Simulation summary

With ωB97M-V//ωB97X-D3(BJ), we obtain for gaseous Cu(acac)(CNMe) (name: (acetylacetonato)(methyl isocyanide)copper) a weight of Cu-centered 3d orbitals in the vertical-ionization hole orbital of 48 %, a weight of O-centered 2p orbitals in the vertical-ionization hole orbital of 36 %, a weight of C-centered 2p orbitals in the vertical-ionization hole orbital of 8 % and a root-mean-square radius of the orbital emptied on vertical ionisation of 1.8 angstrom.
Calculations on gaseous Cu(hfac)(vtms) (name: (hexafluoroacetylacetonato)(vinyltrimethylsilane)copper) with ωB97M-V//ωB97X-D3(BJ) yield a weight of Cu-centered 3d orbitals in the vertical-ionization hole orbital of 50 %, a weight of O-centered 2p orbitals in the vertical-ionization hole orbital of 27 %, a weight of C-centered 2p orbitals in the vertical-ionization hole orbital of 17 % and a root-mean-square radius of the orbital emptied on vertical ionisation of 1.9 angstrom.
Calculations on gaseous Cu(acac)(PH3) (name: (acetylacetonato)(phosphine)copper) with ωB97M-V//ωB97X-D3(BJ) yield a weight of Cu-centered 3d orbitals in the vertical-ionization hole orbital of 47 %, a weight of O-centered 2p orbitals in the vertical-ionization hole orbital of 39 %, a weight of C-centered 2p orbitals in the vertical-ionization hole orbital of 7 % and a root-mean-square radius of the orbital emptied on vertical ionisation of 1.8 angstrom.